Computed values

Crystal & Space group & Theory & Average linear thermal expansion coefficient at room temperature (PBEsol) [×10⁻⁶ K⁻¹] & PBEsol mean coefficient of linear thermal expansion (CLTE) between 300 and 1000 K [×10⁻⁶ K⁻¹] & GGA-PBEsol mean Grüneisen coefficient at room temperature & Isochoric thermal pressure coefficient at room temperature calculated with the PBEsol functional [MPa/K] & experimental value \\
\hline
CsCl-type NiAl & - & PBEsol, quasi-harmonic to first order & 12.1 & 13.1 & 1.93 & 6.11 & linear thermal expansion coefficient = 15.1 10⁻⁶/K (B2 (CsCl type)) \\
orthorhombic iron cobalt boride FeCoB$_{2}$ & Pmc2$_{1}$, #26 & PBEsol, quasi-harmonic to first order & 6.8 & 8.4 & 1.58 & 6.31 & - \\
cubic Laves phase LuCo$_{2}$ & Fd-3m, #227 & PBEsol, quasi-harmonic to first order & 11.3 & 11.6 & 1.59 & 4.62 & - \\